Computed values

## monoclinic HfO$_{2}$ in P2$_{1}$/c, H–W defect pair (H$_\text{i}$–W$_\text{Hf}$), in its lowest form at each charge
HSE06 results
remark: the supercell may bias an open shell's anisotropy; not checked against measurements
formation energy relative to the unstrained crystal at -1.5% hydrostatic volume strain, charge +1, Fermi energy at the valence band edge: -35 meV
formation energy relative to the unstrained crystal at +1.5% hydrostatic volume strain, charge +1, Fermi energy at the valence band edge: 20 meV
ΔE$_{form}$ (-2% biaxial strain, (001) plane, q = +1, E$_{F}$ at VBM): -72 meV
ΔE$_{form}$ (+2% biaxial strain, (001) plane, q = +1, E$_{F}$ at VBM): 16 meV
formation energy relative to the unstrained crystal at -1% strain under [100] uniaxial stress, charge +1, Fermi energy at the valence band edge: -24 meV
formation energy relative to the unstrained crystal at +1% strain under [100] uniaxial stress, charge +1, Fermi energy at the valence band edge: 18 meV

## relaxed-Si$_{0.75}$Ge$_{0.25}$(001)/SiO$_{2}$ heterostructure, Si atom (bonded to 4 Si at 2.27 to 2.37 Å; 2.2 Å into the Si0.75Ge0.25 from the interface) in a stack
PBEsol ΔSCF on HSE06 geometries results
remark: atoms' shifts narrowly missed their lab check; one small model of the interface; the alloy is an ordered stand-in; the frozen core made Si's shifts 12% too large in test molecules
Si 2p core-level shift with respect to the mean binding energy in the Si$_{0.75}$Ge$_{0.25}$ interior: -0.41 eV
ΔE$_{B}$(Si 2p, initial state) relative to the Si$_{0.75}$Ge$_{0.25}$ interior mean: -0.60 eV
final-state contribution to the Si 2p core-level shift relative to the mean line inside the Si$_{0.75}$Ge$_{0.25}$: 0.19 eV

## gas-phase reaction SiH3OCH(CH3)2 → CH3C(CH3)O + SiH4
r²SCAN-D4//PBE0-D3(BJ) results
remark: the same calculation in ωB97M-V missed its lab check on main-group barriers
transition-state enthalpy relative to reactants at 298 K, one step: 261.8 kJ mol⁻¹

## La-doped wurtzite AlN with La on 8.33% of cation sites, (0001) film at +1% biaxial strain, one quasi-random Al44La4N48 cell, uniform polarization reversal through the layered hexagonal structure
LDA results
remark: not checked against measurements
energy barrier to polarisation reversal, ΔE$_{b}$: 354.3 meV per formula unit
energy difference between the reversed and initial states at fixed dopant positions: 1.0 meV per formula unit
ferroelectric polarization P$_{s}$ along c, half of the total reversal 2P_s: 123.1 μC cm⁻²

## the gas-phase ligand exchange SiHCl3 + SiH(CH3)3 → SiH2Cl2 + SiCl(CH3)3
ωB97M-V//ωB97X-D3(BJ) results
κ$_{Eckart}$ (highest TS, 100 °C): 1
κ$_{Eckart}$ (highest TS, 200 °C): 1
κ$_{Eckart}$ (highest TS, 300 °C): 1
κ$_{Eckart}$ (highest TS, 400 °C): 1

## β-Si$_{3}$N$_{4}$(0001) with surface group densities of 6.0 nm⁻² (OH) and 6.0 nm⁻² (NH), trichloro(cyclopentadienyl)hafnium adsorbed, 1.50 nm² cell
transition-state theory on rev-vdW-DF2//r²SCAN+rVV10 results
remark: not checked against measurements; includes a surface proton's move; the slab has a lower form
Arrhenius activation energy of molecular desorption at 250 °C: 0.89 eV
log10 of the rate coefficient for molecular desorption in s⁻¹ at 150 °C: 8.2
log10 of the rate coefficient for molecular desorption in s⁻¹ at 250 °C: 10.3
log10 of the rate coefficient for molecular desorption in s⁻¹ at 350 °C: 11.6
log10 of the rate coefficient for molecular desorption in s⁻¹ at 450 °C: 12.6

## cubic InSb in F$\bar{4}$3m, in tension along [110], other stresses relaxed
RPBE results
remark: the same calculation in r2SCAN missed its lab check
theoretical tensile strength, taken at the first true-stress peak: 5.89 GPa

## InGaZnO$_{4}$ in the amorphous phase, O atom (bonded to 1 In, 1 Ga and 2 Zn; 3.70 Å from the defect) at interstitial H (charge -1; as a hydroxyl; nearest metals Ga at 2.3 Å, Ga at 2.4 Å, Zn at 2.4 Å, In at 2.6 Å and Zn at 2.7 Å)
HSE06 on r²SCAN geometries results
remark: such values missed their lab check; a learned potential made the glass; it may ionize in a larger cell; metals trap two of the electrons, and in HSE06 such forms are almost never as stable as charge +1; includes a lasting rearrangement of the glass
C_Q(¹⁷O): 1.78 MHz